DFT results

Pt5Ge in C2/m, no. 12 was studied in DFT (PBEsol), where its density equals 19.24 g/cm³, its mean distance to the nearest neighbour equals 2.572 Å, its lattice constant a equals 8.753 Å, its lattice constant b equals 4.099 Å, its lattice constant c equals 5.515 Å and its β of the conventional cell equals 113.9 °.
Ti5MoCo4 in P4/mmm, no. 123 (+1.5% biaxial strain in the (110) plane, other dimensions held) was studied in MACE-MPA-0 (machine-learned potential) (remark: without LO-TO splitting), where its highest zone-center phonon equals 300 cm⁻¹.
Within HISS, Ag2In2SnSb in P-4m2, no. 115 is found to have a density of states within about 0.2 eV of the Fermi level of 0.343 states/eV per atom.
SnS2 in R-3m (+1.5% uniaxial strain along [1-100]) was studied in r²SCAN+D3(BJ), where its mean transverse strain equals -0.395 %.
BeHgGeTe4 in I-4, no. 82 was studied in HSE06 hybrid DFT, where its density equals 6.186 g/cm³, its mean distance to the nearest neighbour equals 2.534 Å, its lattice constant a equals 6.093 Å, its lattice constant c equals 11.46 Å and its mean distance from the Te site to its 3 nearest neighbours equals 2.634 Å.
Within CHGNet 0.3.0 (machine-learned potential), Ba2SrLa3Ca6 in I4mm (+3% biaxial strain in the (110) plane) is found to have a volume of 46.2 Å³ per atom.
Within optB88-vdW, mohite (dicopper tin trisulfide) (-0.5% uniaxial strain along [001]) is found to have a calculated band gap of 0.00 eV.
Within r²SCAN+D3(BJ), Nb2ZnCl6 in C2/m, no. 12 (on the lattice of Nb2CdCl6) is found to have a mean distance to the nearest neighbour of 2.463 Å and a mean distance from the Zn site to its 6 nearest neighbours of 2.477 Å.
Sn5Si3 in Cm, no. 8 was studied in GFN1-xTB (tight binding), where its highest zone-centre vibration of the computed cell equals 356.1 cm⁻¹.
Within HSE06 hybrid DFT, LuGdO4 in Cm, no. 8 (remark: doubtful) is found to have a hole mass (harmonic mean over directions) of 1.917 m_e.
Within r2SCAN meta-GGA, ScNbO4 in C2/m is found to have a lowest optical phonon at the zone centre (negative if imaginary) of 83.63 cm⁻¹, a mean electronic relative permittivity of 4.286 and a long-wavelength refractive index (mean over directions) of 2.070.
Within r²SCAN+D3(BJ)-ATM, BaCaSnF8 in Cm is found to have a mean electronic relative permittivity of 2.171 and a long-wavelength refractive index (mean over directions) of 1.473.
Within DFT-LDA, BaCaBiF in P4/nmm, no. 129 is found to have a formation energy of -2.13 eV per atom.
Within r²SCAN-L, Zr8Pt2AgAu in I4/mmm, no. 139 (-1.6% biaxial strain in the (100) plane) is found to have a density of states within about 0.4 eV of the Fermi level of 0.645 states/eV per atom.
Within WC, TaIrCo4 in F-43m, no. 216 is found to have a magnetic moment of 0.89 μB per atom.
Within DFT (PBEsol), Ba2PdAuP2 in P-6m2, no. 187 (at 6 GPa) is found to have a calculated band gap of 0.00 eV.
Ca2Co4B4ON in Cmmm was studied in HSE06 hybrid DFT, where its bulk modulus equals 200 GPa.
Within r2SCAN meta-GGA, HfSiC2 in P3m1 (-0.5% uniaxial strain along [0001]) is found to have an energy relative to the unstrained cell of 0.194 meV/atom and a uniaxial stress, positive in tension of -0.900 GPa.
Within DFT (PBEsol), Zn2GeSiP4 in I-4, no. 82 is found to have a hole mass (harmonic mean over directions) of 0.273 m_e, a shear modulus (Hill average) of 53.14 GPa, a Young's modulus (Hill average) of 132.6 GPa, an elastic constant C11 of 137.2 GPa and an elastic constant C12 of 61.62 GPa.
Within r²SCAN+rVV10, In3Ga3N4Sb2 in P3m1, no. 156 is found to have a calculated band gap of 0.00 eV.
Within AM05, A15 V3Ga in Pm-3n (remark: without LO-TO splitting) is found to have a highest zone-center phonon of 264 cm⁻¹.
La3Pt6CuAu2 in C2/m was studied in BEEF-vdW, where its density of states within about 0.4 eV of the Fermi level equals 0.327 states/eV per atom.
BaIrNiCu in R3m, no. 160 was studied in r²SCAN+rVV10, where its volume equals 20.7 Å³ per atom.
Within HSE06 hybrid DFT, MgHgSe2 in P-4m2, no. 115 (+3.6% biaxial strain in the (001) plane, other dimensions held) is found to have a calculated band gap of 1.31 eV.
Within DFT (PBEsol), Pb2GaNbO6 in P4/mmm, no. 123 is found to have an elastic constant C13 of 116.2 GPa, an elastic constant C33 of 270.6 GPa, an elastic constant C44 of 88.17 GPa, a Poisson's ratio (Hill average) of 0.279, a longitudinal speed of sound in a polycrystal of 5.814 km/s and a transverse speed of sound in a polycrystal of 3.217 km/s.
orthorhombic barium titanium oxide (+3.38% shear strain between [100] and [001]) was studied in HSE06 hybrid DFT, where its calculated band gap equals 3.90 eV. Measurements on unstrained BaTiO3 (tetragonal, P4mm) find a band gap of 3.2 eV.
AgCuHgSnS4 in I-4, no. 82 (+1% biaxial strain in the (100) plane) was studied in MACE-MPA-0 (machine-learned potential), where its volume equals 23.7 Å³ per atom.
Within DFT-LDA, Na2YInI6 in R3, no. 146 is found to have a volume of 37.2 Å³ per atom.
Sc2ZrN2 in Immm, no. 71 was studied in DFT-LDA, where its formation energy equals -1.87 eV per atom.
CsCl-type HfNi was studied in HSE06 hybrid DFT, where its calculated band gap equals 0.00 eV.
Nb2Ru2CN2 in Imm2, no. 44 was studied in DFT (PBEsol), where its lowest optical phonon at the zone centre (negative if imaginary) equals -145.1 cm⁻¹.
LiYTe2 in R-3m was studied in r2SCAN meta-GGA, where its volume equals 29.0 Å³ per atom.